Task: estimate the ωB97M-V//ωB97X-D3(BJ) result for the gas-phase dissociative ionization e⁻ + NbCl4(NHtBu) → NbCl3(NHtBu)⁺ + Cl + 2 e⁻ (remark: not checked against measurements).
Answer: thermochemical threshold energy at 0 K 9.97 eV

Task: estimate the ωB97X-D3(BJ) result for the SiCl(CH$_3$)$_3$ + CH$_3$CH$_2$OH → SiCl(CH$_3$)$_2$(OCH$_2$CH$_3$) + CH$_4$ TS (protolysis, gas phase) (on the singlet surface).
Answer: Si-C distance (breaking bond) 2.21 Å, Si-C Mayer bond order (breaking bond) 0.69, H-O distance (breaking bond) 1.10 Å, H-O Mayer bond order (breaking bond) 0.55, Si-O distance (forming bond) 1.80 Å and Si-O Mayer bond order (forming bond) 0.73

Q: What does r2SCAN+rVV10 give for a freestanding Hf$_{0.5}$Zr$_{0.5}$O$_2$ membrane with (201) faces and 8 cation layers, derived from the antipolar orthorhombic Pbca polymorph (indices in the a, b, c = 10.0, 5.2, 5.1 Å setting, Hf/Zr alternating plane by plane, after adsorption of 6 H$_2$O per side per 75 Å² cell) (remark: not checked against measurements; some molecules are loosely bound and turn easily; sensitive to the arrangement of H)?
A: The mean Bader charge of H2O bound to no cations (at the face with the lower vacuum level) is 0.01 e, the mean bond length of H2O bound to 1 cation (at the face with the lower vacuum level) is 2.26 Å and the mean Bader charge of H2O bound to 1 cation (at the face with the lower vacuum level) is 0.01 e.

Task: estimate the DD-PBE0 on HSE06 geometries result for the Se$_{\mathrm{Si}}$–Ga$_{\mathrm{Si}}$ complex in diamond cubic silicon (charge 0, spin 1/2, about C3v symmetry, nucleus: Ga with 3 Si at 2.38 Å and 1 Se at 2.63 Å, part of the defect, 4.11 Å from the atom with the most spin) (remark: probably depends on the cell's size; the isotropic part lacks core polarization).
Answer: isotropic ⁶⁹Ga hyperfine coupling a 7.35 MHz and axial ⁶⁹Ga hyperfine coupling b (A∥ = a + 2b) 6.03 MHz

Q: What does r2SCAN-D4//ωB97X-D3(BJ) give for the gas-phase ligand-exchange reaction B(CH$_2$CH$_3$)$_2$(CH$_3$) + Zn(C$_2$H$_5$)$_2$ → B(CH$_2$CH$_3$)$_3$ + Zn(C$_2$H$_5$)(CH$_3$) (remark: not checked against measurements)?
A: The transition-state enthalpy at 298 K (relative to the separated reactants, singlet path, step 2 of 2) is 0.4 kJ/mol.

Task: estimate the RPBE//rev-vdW-DF2 result for chd adsorbed on Ru(0001) precovered with 3.1 Me-amd per nm² (1.59 nm² cell, Me-amd: N,N'-dimethylacetamidinate, chd: 1,3-cyclohexadiene) (remark: the same calculation in rev-vdW-DF2 missed its lab check on clean surfaces; the clean surface's cell may differ in width; it binds differently on the clean surface).
Answer: change in adsorption energy from the clean surface (positive if weaker) 0.92 eV

Task: estimate the RPBE//r2SCAN+rVV10 result for the reaction Ta(NMe2)5 → Ta(NMe2)4* + NMe2* (dissociative adsorption) on clean Al(111) (surface supercell of 1.10 nm²) (remark: not checked against measurements).
Answer: adsorption energy before reaction (negative if bound) 0.33 eV and reaction energy (from the separated reactants to the product, at the best site found) 0.97 eV

Q: What does a mean-field microkinetic model on optB88-vdW//rev-vdW-DF2 (worse than guessing on published processes) give for Al$_3$Sc-on-Al$_3$Sc(111) atomic layer deposition (thermal, Al/Sc-terminated substrate, Sc(C5H7O2)3 → Al(CH$_3$)$_2$Cl → H$_2$) (doses: 10 Pa for 2 s then 100 Pa for 10 s then 100 Pa for 10 s, with 5 s purges, acac: acetylacetonate) (remark: this model missed its lab check; the model has no sink for the precursor's carbon, so any that stays limits growth; saturation is unsure, as dense layers rebuild the surface; etching, with solid C favoured; that may be false, as this functional puts deposition too far uphill; the co-reactant alone keeps depositing its own metal; not yet steady; etching may be this functional's error)?
A: The net Al growth per cycle (400 °C) is -4.9 atoms/nm² and the net Sc growth per cycle (400 °C) is -1.6 atoms/nm².

Q: What does r²SCAN give for a Ge dangling bond (backed by two Ge and one Si) with added Cl near the interface of SiO2 on relaxed Si0.25Ge0.75(001) (at a depth of 0.5 Å in the Si$_{0.25}$Ge$_{0.75}$ from interface 2) (remark: one site in one model; the site was built around H, so may be tight; a lower structure may be missing; not checked against measurements)?
A: The passivation reaction energy (negative if exothermic) exchanging atoms with Cl2 molecules (Fermi level at mid-gap of Si0.25Ge0.75) is -1.71 eV and the passivation reaction energy (negative if exothermic) from HCl, releasing 1/2 H2 (Fermi level at mid-gap of Si0.25Ge0.75) is -0.74 eV.

Q: What does harmonic transition-state theory on rev-vdW-DF2 give for CH$_3$CH(CH$_3$)NCH* → CH$_3$C(CH$_3$)NCH* + H* on the Al-terminated NiAl(100) surface (remark: this method missed its lab check on barriers)?
A: The log10 of the forward rate constant in s⁻¹ (200 °C) is 3.3, the log10 of the forward rate constant in s⁻¹ (300 °C) is 5.0, the log10 of the forward rate constant in s⁻¹ (400 °C) is 6.2 and the log10 of the backward rate constant in s⁻¹ (300 °C, per site at unit coverages) is 7.7.

Q: What does HSE06-D3(BJ)//r2SCAN+rVV10 give for the etch step *NH2 + *NH → *N + NH3(g) (NH3 forming from NH2 and a neighbouring NH; once the site has reacted with 3 HBr) on bare β-Si3N4(0001) (1.50 nm² cell) (remark: the initial surface may have a lower form; the surface is metastable, as it has a lower form)?
A: The calculated gap of the thin slab with its surface states (before the step) is 3.31 eV, the highest occupied level of the slab (before the step, relative to vacuum) is -6.49 eV and the lowest unoccupied level of the slab (before the step, relative to vacuum) is -3.19 eV.

Q: What does BEEF-vdW on rev-vdW-DF2 geometries give for an ordered monolayer of C6H6O (R-OH → RO* + H*, R = phenyl, H* on a surface anion) on bare wurtzite ZnO(10-10) (2.98 molecules per nm², 1 per cell) (remark: not checked against measurements)?
A: The reaction energy per molecule (from the uncoated surface and the gas, negative if favourable) is -1.74 eV.